Formula & Space group & expt. & Theory & Remark & Bulk/shear modulus ratio & Longitudinal wave velocity [km/s] & Transverse wave speed cT [km/s] & Mean acoustic wave velocity [km/s] & Debye temperature [K] & κ_min [W m⁻¹ K⁻¹] \\
\hline
tetragonal Pt-Ag-In compound Pt2AgIn2 & P4/mbm & - & r2SCAN meta-GGA & metallic, and in good metals electrons carry most of the heat & 3.98 & 3.73 & 1.62 & 1.83 & 206 & 0.55 \\
orthorhombic BaGa2Te2Se2 & Cccm & - & r2SCAN+rVV10 & - & 1.71 & 3.17 & 1.82 & 2.02 & 189 & 0.37 \\
orthorhombic Ti-Ga compound Ti2Ga & Cmcm & - & r2SCAN meta-GGA & metallic, and in good metals electrons carry most of the heat & 1.88 & 5.89 & 3.28 & 3.66 & 429 & 1.1 \\
monoclinic Cu2GeS3 & - & longitudinal speed of sound = 5.66 km/s (298 K, ultrasonic), Debye temperature = 254 K (300 K) & r2SCAN meta-GGA & - & 2.22 & 5.42 & 2.87 & 3.21 & 363 & 0.90 \\
monoclinic La4AsN2Te2 & C2/m & - & r2SCAN+rVV10 & - & 1.92 & 3.83 & 2.13 & 2.37 & 234 & 0.50 \\
tetragonal Ba-Ag-In-Sn compound Ba2Ag4InSn3 & P-4m2 & - & r2SCAN meta-GGA & metallic, and in good metals electrons carry most of the heat & 2.53 & 3.34 & 1.70 & 1.90 & 189 & 0.42 \\
tetragonal strontium rhodium copper germanide (SrRhCuGe2) & I-4m2 & - & r2SCAN meta-GGA & metallic, and in good metals electrons carry most of the heat & 2.10 & 4.33 & 2.34 & 2.61 & 292 & 0.71 \\
orthorhombic Sr-Ag compound Sr6Ag5 & Immm & - & r2SCAN meta-GGA & metallic, and in good metals electrons carry most of the heat & 2.35 & 2.89 & 1.51 & 1.68 & 157 & 0.32 \\
trigonal Ni(BrO4)2·6H2O & P-3 & - & r2SCAN+rVV10 & - & 2.55 & 3.63 & 1.84 & 2.07 & 296 & 0.94 \\
orthorhombic potassium zirconium oxide (K2Zr2O5) & Pnna & - & r2SCAN meta-GGA & - & 2.09 & 5.97 & 3.23 & 3.60 & 432 & 1.1 \\
orthorhombic Ca-Mg-Au-In compound CaMgAuIn & Cmc21 & - & r2SCAN meta-GGA & metallic, and in good metals electrons carry most of the heat & 2.12 & 3.73 & 2.01 & 2.24 & 233 & 0.53 \\
Y2NiZn7 & P-4m2 & - & r2SCAN meta-GGA & metallic, and in good metals electrons carry most of the heat & 4.85 & 4.14 & 1.66 & 1.88 & 217 & 0.62 \\
tetragonal Ti-Pd-Zn compound TiPd2Zn & I4/mmm & - & r2SCAN meta-GGA & metallic, and in good metals electrons carry most of the heat & 2.85 & 5.23 & 2.56 & 2.87 & 350 & 0.97 \\
orthorhombic Y3O4Br & Cmcm & - & r2SCAN meta-GGA & - & 2.83 & 5.79 & 2.84 & 3.19 & 367 & 0.95 \\
tetragonal yttrium scandium tin carbide (YSc2SnC) & P4/mmm & - & r2SCAN meta-GGA & metallic, and in good metals electrons carry most of the heat & 1.26 & 6.32 & 3.93 & 4.33 & 473 & 1.1 \\
triclinic C6H18FeHgN4S5Sb2 & P-1 & - & r2SCAN+rVV10 & - & 2.22 & 3.07 & 1.63 & 1.82 & 240 & 0.69 \\
MgMn5Se6 & C2/m & - & r2SCAN meta-GGA & - & 1.71 & 4.88 & 2.79 & 3.10 & 340 & 0.79 \\
BaIn2F8 & C2/m & - & r2SCAN meta-GGA & - & 2.84 & 5.06 & 2.48 & 2.78 & 353 & 1.0 \\
triclinic thallium niobium sulfide (Tl4Nb2S11) & P-1 & - & r2SCAN+rVV10 & - & 3.08 & 2.51 & 1.20 & 1.35 & 136 & 0.32 \\
orthorhombic Ba-Zn-Ga compound Ba6Zn2Ga & Fmmm & - & r2SCAN+rVV10 & metallic, and in good metals electrons carry most of the heat & 1.64 & 2.54 & 1.47 & 1.64 & 139 & 0.25 \\
MnNi6In & P4/mmm & - & r2SCAN meta-GGA & metallic, and in good metals electrons carry most of the heat & 2.13 & 5.63 & 3.03 & 3.38 & 440 & 1.2 \\
rhombohedral Sr-Pd-Ga compound SrPd2Ga & R-3m & - & r2SCAN meta-GGA & metallic, and in good metals electrons carry most of the heat & 2.37 & 4.23 & 2.20 & 2.46 & 273 & 0.66 \\
monoclinic MnCr3(PO4)4 & Pm & - & r2SCAN+U & - & 1.30 & 6.65 & 4.10 & 4.52 & 608 & 1.7 \\
γ2-Cr5Al8 & - & - & r2SCAN meta-GGA & metallic, and in good metals electrons carry most of the heat & 1.46 & 6.57 & 3.93 & 4.35 & 526 & 1.3 \\